Q: What does r2SCAN+rVV10 give for RbLi2BrCl2 (Immm) (-0.8% uniaxial strain along [010])?
A: The electron effective mass is 0.41 m₀.

Task: estimate the hybrid DFT (HSE06) result for NaIn4I5 (R-3m).
Answer: theoretical minimum direct energy gap 2.063 eV, mh* (harmonic average over directions) 0.350 m₀, Voigt–Reuss–Hill shear modulus 6.01 GPa, Young's modulus E in the Hill approximation 15.79 GPa, elastic constant C11 20.91 GPa and elastic constant C12 8.80 GPa

Q: What does AM05 give for Sc2CuGa3 (#156)?
A: The atomic volume is 16.8 Å³ per atom.

Q: What does DFT-PBEsol give for Y4SeO2 (#166)?
A: The elastic constant C33 is 165.7 GPa, the elastic constant C44 is 45.35 GPa, the νH is 0.274, the vL (polycrystal) is 5.315 km/s, the speed of sound (shear waves, polycrystal) is 2.965 km/s and the Debye temperature derived from elastic moduli is 368.9 K.

Task: estimate the SevenNet-0 (machine-learned potential) result for Ru7Al (Fm-3m).
Answer: Voigt–Reuss–Hill shear modulus 9.51 GPa, Young's modulus E in the Hill approximation 28.21 GPa, elastic constant C11 286.3 GPa, elastic constant C12 258.1 GPa, elastic constant C44 7.27 GPa and νH 0.482

Task: estimate the mBEEF result for Li3SbSe4 (#139).
Answer: atomic volume 20.6 Å³ per atom

Q: What does vdW-DF give for SrAuAs (#187)?
A: The atomic volume is 27.2 Å³ per atom.

Q: What does r2SCAN+SOC give for VFe6Ir (#123) (remark: doubtful)?
A: The near-Fermi-level density of states (DOS, window half-width ≈ 0.2 eV) is 0.446 states/eV per atom, the largest on-site spin moment is 2.773 μ_B and the maximum absolute site-resolved orbital moment m_orb is 0.068 μ_B.

Q: What does PET-OMat-S+D3(BJ) (machine-learned potential) give for SrPtBr6 (R-3m)?
A: The elastic constant C11 is 9.41 GPa, the elastic constant C12 is 8.79 GPa, the elastic constant C13 is 16.57 GPa, the elastic constant C33 is 51.97 GPa and the elastic constant C44 is 18.61 GPa.

Q: What does hybrid DFT (HSE06) give for Ti3TaIn2C2 (P3m1)?
A: The min. optical phonon freq. at Γ (imag. as negative) is 67.54 cm⁻¹.

Task: estimate the r2SCAN+D3(BJ) result for La2InTe (#166).
Answer: near-Fermi-level density of states (DOS, window half-width ≈ 0.2 eV) 0.510 states/eV per atom and average Fermi velocity 4.462 10⁵ m/s

Q: What does PBEsol+DMFT give for CrCo2CuN (#123)?
A: The theoretical VBM–CBM gap is 0.00 eV.

Q: What does BEEF-vdW give for Sc2MnZrO6 (#146) (constrained to the Sc2MnTiO6 lattice)?
A: The magnetic moment is 0.50 μB per atom.

Q: What does DFT-PBEsol give for TiTaCo3Ag (#160)?
A: The magnetic moment is 0.12 μB per atom.

Q: What does DFT (LDA) give for Bi2GeO5 (#36)?
A: The theoretical VBM–CBM gap is 2.28 eV.
Measurements on Bi2GeO5 (orthorhombic, Cmc21) find an optical gap of 3.35 eV (powder, nanostructure, from absorption edge near 370 nm, nanosheet microflowers, UV-vis diffuse reflectance).

Task: estimate the DFT (r2SCAN) result for Ti5Ta (#189) (under uniaxial strain of +2.4% in the [0001] direction, other dimensions fixed).
Answer: average nearest-neighbor distance 2.916 angstrom, shortest center-to-vertex distance in the Ta coordination polyhedron 2.931 angstrom and longest Ta–neighbour distance in the first coordination sphere 2.932 angstrom

Q: What does DSH give for C6Cl4S6Fe2 (C2/m) (at 2 GPa)?
A: The theoretical minimum direct energy gap is 4.186 eV.

Task: estimate the r2SCANh result for Zn5Te2SSe2 (P1) (P1 order with 50% unlike pairs).
Answer: theoretical VBM–CBM gap 2.36 eV

Q: What does PBEsol+SOC give for Ba2CoPO6 (Fm-3m) (spins alternating (001) planes)?
A: The largest on-site spin moment is 2.699 μ_B, the maximum absolute site-resolved orbital moment m_orb is 0.218 μ_B and the energy difference ΔE relative to the calculation started from ferromagnetic (FM) order is -191.5 meV per Co atom.

Q: What does hybrid DFT (HSE06) give for Rb4KNaLi2Te4 (I-42m)?
A: The electron effective mass is 0.25 m₀.

Task: estimate the HSE12s result for FeRh2Al3 (#123).
Answer: near-Fermi-level density of states (DOS, window half-width ≈ 0.2 eV) 0.145 states/eV per atom

Q: What does LDA (VWN) give for L12 Fe3Ga (#221) (-0.75% strain applied along the [111] axis)?
A: The near-Fermi-level density of states (DOS, window half-width ≈ 0.2 eV) is 0.647 states/eV per atom, the average Fermi velocity is 2.555 10⁵ m/s, the spin polarization around the Fermi energy is 5.18 % and the largest on-site spin moment is 2.258 μ_B.
Measurements on unstrained Fe3Ga (Fm-3m) find an ordered moment of 1.5 μB (for Fe, 298 K, site A).

Task: estimate the MN15 result for C2N2O6Se2 (#15) (constrained to the C2N2O6S2 lattice).
Answer: theoretical minimum direct energy gap 7.211 eV

Task: estimate the DFT-PBEsol result for Fe13Ge3 (#221) (under uniaxial strain of +1.5% in the [110] direction, other dimensions fixed).
Answer: magnetic moment 1.58 μB per atom